Calculated properties

Q: What does DD-RSH-CAM with spin-orbit coupling give for MgGa2S4 (space group Fd-3m)?
A: The calculated DD-RSH-CAM minimum direct gap minus fundamental gap is 0.00 eV.